Computed values

Calculations on a Ni-on-Pt substitution (Ni(Pt)) (13-fold site) in Mg5Pt6Al (space group Immm, orthorhombic) (1 of 12 replaced) with r²SCAN yield an a-axis length of 4.172 Å, a unit-cell parameter b of 6.973 Å, a length of lattice vector c of 12.44 Å, a doped-site bond distance d_avg, averaged over the 13 nearest neighbours of 2.797 Å and a relative change in mean atomic volume of -0.869 %.

Calculations on a W-on-Ti substitution (W(Ti)) in B11 TiAg (space group P4/nmm, tetragonal) (1 of 16 replaced) with r²SCAN yield an a-axis length of 2.880 Å, a length of lattice vector c of 8.222 Å, a doped-site bond distance d_avg, averaged over the 12 nearest neighbours of 2.858 Å and a relative change in mean atomic volume of -0.572 %.